Computed values

Within r2SCAN meta-GGA, the 193Ir Mössbauer resonance in SrCa8Ir2 (C2/m) is found to have an isomeric shift of iridium referred to Ir metal of 2.18 mm/s.
TiPdB (Cmcm) was studied in r2SCAN meta-GGA, where its atomic volume equals 11.9 Å³ per atom.
Cu2CdO3 (Pmmn) was studied in r2SCAN meta-GGA, where its energy above the ground-state hull equals 40 meV per atom, its E_coh equals 3.79 eV atom⁻¹ and its mass per unit volume equals 6.73 g/cm³.
C14H12MnN2O4S (P-1) was studied in r2SCAN+rVV10, where its formation energy per atom equals -0.31 eV atom⁻¹.
Y3Au4Zn7 (C2/m) was studied in r2SCAN meta-GGA, where its reflectivity for light of wavelength 450 nm equals 56 %, its reflectivity for light of wavelength 550 nm equals 60 %, its reflectivity for light of wavelength 633 nm equals 66 % and its reflectivity for light of wavelength 650 nm equals 67 %.
C5H6O2 (P2_12_12_1) was studied in r2SCAN+rVV10, where its electron m* (∥ a) equals 1.8 m₀, its electron effective mass along the c axis equals 2.6 m₀ and its conduction-band effective mass along b equals 3.1 m₀.
Within r2SCAN meta-GGA, Cu6SnGe (Pmm2) is found to have an average imaginary part of the interband relative permittivity (800–2500 nm) of 24.
Ag2InAsTe4 (I-4) was studied in r2SCAN+rVV10, where its DOS effective mass m_d* of the conduction band equals 0.60 m₀, its effective DOS N_c (T = 300 K) equals 1.2e+19 cm^-3, its energy difference between the first and second conduction bands equals 0.33 eV, its m_h equals 0.79 m₀, its density of states effective mass of holes equals 2.4 m₀ and its 300 K effective density of valence-band states N_V equals 9.4e+19 cm^-3.